Calculated properties

Calculations on monolayer MoSe2 stacked on monolayer WTeSe with HSE06 with r2SCAN's spin-orbit shift yield a calculated lower sheet's gap of 1.49 eV and a calculated upper sheet's gap of 1.79 eV. With HSE06 with r2SCAN's spin-orbit shift, we obtain for monolayer HfS2 stacked on monolayer MgAl2S4 a calculated lower sheet's gap of 3.02 eV and a calculated upper sheet's gap of 2.01 eV. Calculations on MoSeTe on HfS2 with HSE06 with r2SCAN's spin-orbit shift (remark: unreliable, as it has next to no gap) yield a calculated lower sheet's gap of 2.01 eV and a calculated upper sheet's gap of 1.59 eV. With HSE06 with r2SCAN's spin-orbit shift, we obtain for ZnPS3 on PtSe2 a calculated lower sheet's gap of 1.74 eV and a calculated upper sheet's gap of 3.43 eV. Calculations on Bi2Te2Se on GaSe with HSE06 with r2SCAN's spin-orbit shift yield a calculated lower sheet's gap of 2.98 eV. Calculations on monolayer PtSeS stacked on monolayer WSeTe with HSE06 with r2SCAN's spin-orbit shift (remark: unreliable, as it has next to no gap) yield a calculated lower sheet's gap of 1.49 eV and a calculated upper sheet's gap of 2.11 eV. With HSE06 with r2SCAN's spin-orbit shift, we obtain for monolayer WSeS stacked on monolayer PtTeS a calculated lower sheet's gap of 1.23 eV and a calculated upper sheet's gap of 1.90 eV. Calculations on monolayer phosphorene stacked on monolayer CdI2 with HSE06 with r2SCAN's spin-orbit shift yield a calculated lower sheet's gap of 3.12 eV and a calculated upper sheet's gap of 1.55 eV. Calculations on monolayer SnS stacked on monolayer ZnPS3 with HSE06 with r2SCAN's spin-orbit shift yield a calculated lower sheet's gap of 3.43 eV and a calculated upper sheet's gap of 2.13 eV. With HSE06 with r2SCAN's spin-orbit shift, we obtain for WSSe on SnS2 a calculated lower sheet's gap of 2.46 eV and a calculated upper sheet's gap of 1.90 eV. With HSE06 with r2SCAN's spin-orbit shift, we obtain for monolayer WTe2 stacked on monolayer MoS2 a calculated lower sheet's gap of 2.07 eV and a calculated upper sheet's gap of 1.14 eV. With HSE06 with r2SCAN's spin-orbit shift, we obtain for monolayer PtSe2 stacked on monolayer Mo0.25W0.75S2 a calculated lower sheet's gap of 2.05 eV and a calculated upper sheet's gap of 1.74 eV. Calculations on monolayer WSSe stacked on monolayer WSi2N4 with HSE06 with r2SCAN's spin-orbit shift yield a calculated lower sheet's gap of 2.73 eV and a calculated upper sheet's gap of 1.90 eV. Calculations on monolayer phosphorene stacked on monolayer PtTe2 with HSE06 with r2SCAN's spin-orbit shift yield a calculated lower sheet's gap of 0.646 eV and a calculated upper sheet's gap of 1.55 eV. Calculations on monolayer phosphorene stacked on monolayer MoSi2N4 with HSE06 with r2SCAN's spin-orbit shift yield a calculated lower sheet's gap of 2.40 eV and a calculated upper sheet's gap of 1.55 eV. With HSE06 with r2SCAN's spin-orbit shift, we obtain for monolayer Mo0.25W0.75Te2 stacked on monolayer PtSe2 a calculated lower sheet's gap of 1.74 eV and a calculated upper sheet's gap of 1.22 eV.